| Crystal | Case | Theory | Remark | Result |
|---|---|---|---|---|
| bare monoclinic HfO2(001) | N atom (bonded to 3 Si) of intact adsorbed trisilylamine, coverage 0.95 per nm² | HSE06 ΔSCF on r²SCAN+rVV10 geometries | not checked against measurements; the surface is metastable, as it has a lower form; at best metastable, as a reacted form is lower; a bond of the surface opens | ΔE_B(N 1s) relative to N bound to 3 Si in SiH3(NSi2H6)(g) -0.51 eV |
| F-43m AlSb host with magnesium incorporated at 1.56% of the aluminum lattice positions (2.7×10²⁰ cm⁻³) | periodic array of neutral dopants, at the undoped r2SCAN+rVV10 lattice, no spin-orbit coupling | r²SCAN | the same calculation in HSE06 missed its lab check | optical hole mass with E_F shifted rigidly in the undoped host bands to give the same hole count 0.400 m_e; unscreened plasma energy of the undoped host in the rigid-band approximation at the same hole concentration 0.960 eV |
| hexagonal GaN | fluorine–sulfur complex (F_i–S_N), charge 0, Cs symmetry, local vibrational mode: the highest of 7, mostly of atoms other than the defect's F | r²SCAN | - | modal KE fraction (N neighbour, 2.34 Å from defect F) 0.48; modal KE fraction (N neighbour, 2.35 Å from defect F) 0.37; fractional contribution of the defect's fluorine atom to the kinetic energy of the mode 0.04 |
| Si2N2O (amorphous, surface groups per nm²: 1.7 NH2, 3.4 OH, 3.4 NH) | etch step (*O)Si(OH)3 + H2O(g) + H2O(g) → *OH + H2O(g) + Si(OH)4(g) (H2O breaking the last Si-O back bond, with a second H2O as the proton's relay; once the site has reacted with 2 H2O), at the Si that starts bonded to O at 1.62, O at 1.62, O at 1.63 and O at 1.63 Å, whose 1.62 Å bond breaks, 1.18 nm² cell | HSE06-D3(BJ)//r²SCAN+rVV10 | r2SCAN+rVV10 missed its lab check on barriers; a higher saddle may lie on the way; its edge-sharing tetrahedra may be unusually reactive; one patch of a glass that a learned potential made; one site of one small amorphous model; the surface is metastable, as it has a lower form | E(TS) − E(adsorbed reactants) 1.07 eV; ΔE_TS vs. isolated reactants -0.07 eV; backward barrier from the surface-bound products 0.66 eV; overall reaction barrier, taken as the greatest climb from any state to a later one on the energy profile including desorption 2.06 eV |